DFT results

When hcp Cu [P63/mmc] (+2% biaxial strain in the (0001) plane, other dimensions held) is calculated with EAM (force field), the lowest optical phonon at the zone centre (negative if imaginary) is 110.3 cm⁻¹.